First-principles data

r2SCAN meta-GGA run on Cd2UO5 (C2/c), (100) surface plane, top layer O, then Cd finished: filled surface states above valence top = 0.20 eV, tensile surface stress averaged over directions = -0.6 N/m
r2SCAN meta-GGA run on LuCu2O4 (C2/c), (110) surface, ending in half a plane of Cu over LuO finished: outer atoms move out from slab middle (Cu) = -0.17 Å
r2SCAN meta-GGA run on Ba2IrO5 (Pnma), Ba and Ir on each other's sites, charge: 0 (remark: ends as another defect, in which an exchanged atom lies far from the site that it was given) finished: energy to exchange two nearby atoms = 6.31 eV
r²SCAN with HSE06 band edges run on Ca2BiO2(AsO4) (Cmc21), silicon at the arsenic position, in the growth that favours it most (remark: further charges may be stable) finished: formation energy with Fermi level at valence band top (charge 0) = 1.04 eV, formation energy with Fermi level at valence band top (charge -1) = 2.03 eV
r2SCAN meta-GGA run on Sc0.733Ca0.267Ge (Cmcm), random alloy finished: mixing energy = 58.7 meV/atom, interaction parameter = 0.601 eV per shared site, density = 4.75 g/cm³, volume above Vegard's law = -0.6 %
HSE06 hybrid DFT run on keutschite (AgCu2AsS4), (110) surface plane, top layer AgAsS2, then S, from the bulk band edges finished: ionization energy = 6.25 eV
r2SCAN meta-GGA run on Mg3FeAl9Si5 (P-62m), (10-11) surface plane, top layer Al, then MgSi finished: work function = 4.27 eV
r²SCAN with HSE06 band edges run on ZnBe3Se4 (P-43m), Se on Zn's site, in the growth that favours it most (remark: further charges may be stable) finished: formation energy with Fermi level at valence band top (charge +2) = 0.88 eV, formation energy with Fermi level at valence band top (charge +1) = 1.33 eV, formation energy with Fermi level at valence band top (charge 0) = 2.38 eV, formation energy with Fermi level at valence band top (charge -1) = 4.63 eV, formation energy with Fermi level at valence band top (charge -2) = 6.88 eV
r²SCAN with HSE06 band edges run on ordered BeTe0.5Se0.5 (I-42d), aluminum at the beryllium position, in the growth that favours it most finished: formation energy with Fermi level at valence band top (charge +1) = -0.88 eV, formation energy with Fermi level at valence band top (charge -1) = 4.67 eV
r²SCAN+rVV10 run on GdTe (Fm-3m), (100) surface, ending in GdTe over GdTe finished: surface energy = 0.63 J/m²
r²SCAN+rVV10 run on Ca4Bi2O (I4/mmm), (107) surface plane, top layer half a layer of CaBi2, then Ca finished: surface energy = 0.91 J/m²
r2SCAN meta-GGA run on WGe2 (I4/mmm), dilute Zr impurity (remark: it replaces W; with a chemical potential of 0.0 eV for the replaced atom) finished: heat of solution from its element = -1.20 eV